Ba2Sr6Hf2Sn2O14SeS [C2] was studied in r²SCAN, where its self-trapped hole (STH) binding energy equals 0.23 eV and its depth of the hole polaron level equals 1.39 eV.
Within HSE, Lu2Hf3Ta2O14 [C2/m] is found to have a calculated VBM–CBM gap of 4.40 eV.
Li3MgBeAl7Sb4Te8 [P1] was studied in HSE, where its bandgap calculated with spin–orbit coupling (SOC) equals 1.75 eV.
Within r²SCAN, TaMnFeSi(111) surface [F-43m] (spin-unpolarized) (remark: may be polar) is found to have a specific surface energy of 3.45 J m⁻².
Within r2SCAN (on a learned potential's structures, which DFT didn't relax again where its forces were small, with any size correction from that potential's own relaxations), Li2SbF5 [Cm] is found to have a migration energy for vacancy-mediated F diffusion along the most favorable pathway of 0.58 eV.
Zr2Ti2N3 [C2/m] was studied in r²SCAN, where its cell volume per atom equals 12.3 Å³ per atom.
Within HSE, Fe3Co8Si5 [Pm-3m] is found to have a calculated VBM–CBM gap of 0.00 eV.
Mn2As2O7 [C2/c] was studied in r2SCAN+U, where its crystallographic density Dx equals 4.41 g cm⁻³ and its ΔE vs. competing phases equals -8 meV/atom.
Y2Be3N4 [Fmmm] was studied in r²SCAN, where its crystallographic density Dx equals 4.36 g cm⁻³, its ΔE vs. competing phases equals 270 meV/atom and its cohesive energy Ec equals 5.59 eV atom⁻¹.
double perovskite Sr2MgTeO6(100) surface [I4/m] was studied in r²SCAN, where its specific surface energy equals 1.37 J m⁻².
PbV2O7 [Pa-3] was studied in r2SCAN+U, where its bulk elastic modulus equals 50 GPa.
BaSr2Mg2Cu2As2P2 [P-31m] was studied in HSE, where its enthalpy of formation equals -0.97 eV atom⁻¹.
Within r²SCAN, Co3Sn7 [Im-3m] is found to have a cell volume per atom of 19.3 Å³ per atom.
Au2HfAl [Fm-3m] was studied in GGA-PBEsol, where its net magnetic moment μ equals 0.00 μ_B/atom.
Within r²SCAN, BaSi2B2O8(100) surface [Pnma] is found to have an ionization energy of 6.90 eV.
PtGe3O8 [P-42_1m] was studied in GGA-PBEsol, where its net magnetic moment μ equals 0.00 μ_B/atom.
ReIr2 [Cmcm] was studied in r²SCAN, where its shear modulus μ equals 215 GPa and its Young's modulus E equals 546 GPa.
Pr2TeSe2 [Pnma] was studied in r2SCAN, with faces that a learned potential relaxed and DFT didn't, where its 5 nm particle formation energy from slabs optimized with a machine learning potential rather than DFT equals -1.874 eV atom⁻¹.
Within r2SCAN+rVV10, trigonal BaSi2 [P-3m1] is found to have a shear modulus μ of 43 GPa and a Young's modulus E of 104 GPa.
Within G0W0 from r2SCAN, before the exciton, Cs3TlW2S8 [Pc] is found to have a calculated G₀W₀ quasiparticle gap (excitonic effects neglected) of 3.53 eV.
NiP2 [Pnnm] was studied in r²SCAN, where its enthalpy of formation equals -0.43 eV atom⁻¹. Experiment gives NiP2 (C2/c) a formation enthalpy of -129.3 kJ/mol (298 K, relative to white phosphorus).
Sn(PO4)F [C2/c] was studied in r²SCAN, where its bulk elastic modulus equals 71 GPa.
Within r²SCAN, Ta5Ru6Sn(001) surface [P2/m] is found to have a specific surface energy of 1.82 J m⁻².
Within r2SCANh, PbGe51 [P1] is found to have a cell volume per atom of 23.0 Å³ per atom.
Within r2SCAN+D4, the (401) surface of NbTeCl [C2/m] is found to have a specific surface energy of 0.23 J m⁻².
The (100) surface of InGa2AlO6 [P21/m] was studied in r²SCAN, where its ionization energy equals 6.79 eV.
Au3Ti10N9 [R-3m] was studied in r²SCAN, where its net magnetic moment μ equals 0.00 μ_B/atom.
Within r²SCAN, TiTa4N5(10-15) surface [P-62m] is found to have a specific surface energy of 2.60 J m⁻².
Within HSE, ZnGeN2 [P3m1] is found to have an enthalpy of formation of 0.11 eV atom⁻¹.
Within G0W0 from r2SCAN, with the vacuum from r2SCAN, CaY8MgSi6O26(10-10) surface [P3] (remark: about 2.0 eV more on a face of like energy; a learned potential puts a cut that couldn't be used 0.33 J/m² lower) is found to have a quasiparticle ionisation energy (IE) from G_0W_0 of 6.86 eV and an E_vac − E_CBM (G_0W_0) of -0.25 eV.
anti-Ruddlesden-Popper Sr4Sb2O [I4/mmm] was studied in G0W0 from r2SCAN (with r2SCAN's spin-orbit coupling added), where its calculated G0W0+SOC direct band gap equals 2.05 eV and its calculated G0W0+SOC direct–fundamental gap difference equals 0.15 eV.
Er3ZnN(100) surface [Pnma] was studied in r²SCAN, where its specific surface energy equals 1.45 J m⁻².